Simulation summary

GW (G₀W₀@r2SCAN) gives zinc blende beryllium sulfide ((111)-plane biaxial strain: -1%) a computed Eg (direct) of 7.419 eV. GGA-PBEsol gives CsRbCdZrO4 (space group I-4) (remark: doubtful: the cell and its end members may not have kept one structure) a ΔE_mix vs. I-4 Rb2CdZrO4 and I-4 Cs2CdZrO4 of 11.08 meV/atom. PET-MAD-S 1.6 (machine-learned potential) predicts that Pd5In (space group R32) has a C44 of 30.27 GPa, a Voigt-Reuss-Hill Poisson ratio ν_VRH of 0.379, an isotropic aggregate VP of 4.228 km s⁻¹, a polycrystalline transverse sound velocity of 1.864 km s⁻¹ and a Debye temperature ΘD from the average sound velocity of 250.4 K. vdW-DF2 predicts that HfMoS2Te2 (space group P-6m2) has a computed energy gap of 0.00 eV.